First-principles data

DFT-PBEsol run on 2×1-reconstructed (100) face of silicon with one hydrogen atom chemisorbed on every dimer atom, band of the bend of CH bonded to two C and Hf (mixed with the C-C stretch of CH bonded to two C and Hf; the 4th highest in wavenumber of 6 such; 2 modes per cell) at the reacting site after the step Si-H* + Hf(MeCp)2Me(OMe) → Si-Hf(MeCp)2(OMe)* + CH4, in-plane cell area of 1.2 nm² (remark: not checked against measurements; the product may have lower forms; rough, from few k-points) finished: in-plane IR intensity per cell (x + y) = 17 km/mol
r2SCAN+rVV10 run on SiO2(101) (α-cristobalite, 4.9 single silanols/nm²), band of the bend of CH bonded to two C and Ru (the 2nd highest in wavenumber of 5 such; one mode per cell) at the reacting site before the step O-Ru(C5H5)* + HCOOH → O-Ru(O2CH)* + CpH (earlier: RuCp2 binds at O-H and loses Cp as CpH), in-plane cell area of 1.6 nm² (remark: not checked against measurements) finished: integrated IR absorption intensity per cell, polarised along the surface normal = 0.0 km/mol
DFT-PBEsol run on clean Ru(0001) surface, band of the C-C stretch of CH bonded to two C and Ru (the highest in wavenumber of 5 such; 2 modes per cell) at the reacting site after the step RuCp2 → Ru(C5H5)* + C5H5*, in-plane cell area of 1.0 nm² (remark: not checked against measurements; the product may have lower forms) finished: integrated IR absorption intensity per cell, polarised along the surface normal = 0.4 km/mol
DFT-PBEsol run on clean W(110) surface, band of the bend of NH bonded to C and two W (mixed with the bend of CH bonded to two C and W; the lower in wavenumber of 2 such; 2 modes per cell) at the reacting site after the step aniline → NHPh* + H* (aniline dissociates at a bond to H), in-plane cell area of 1.1 nm² (remark: not checked against measurements; the product may have lower forms) finished: integrated IR absorption intensity per cell, polarised along the surface normal = 1.7 km/mol